DFT results

Crystal  Space group  System  Functional  Result
GaAlAs2  P2_1/m  fixed GaAlP2 cell  TPSSh  calculated band gap Eg 0.66 eV
LiCuHfBr6  R3  -  PET-OMat-S+D3(BJ) (machine-learned potential)  volume per atom 26.2 A^3/atom
Mg3ZnTe4  P-43m  (111) in-plane biaxial strain of +4.5%  DFT (r2SCAN)  lattice parameter along the a axis 6.507 angstrom; ρ 3.925 g/cm3; mean nearest-neighbor separation 2.749 angstrom; shortest Te nearest-neighbour distance 2.675 angstrom; distance from tellurium to the furthest atom in its first coordination sphere 2.869 angstrom; εzz (z normal to the (111) plane) -3.218 %
Y2ScGaN4  R3m  -  AM05  calculated lowest direct bandgap 1.301 eV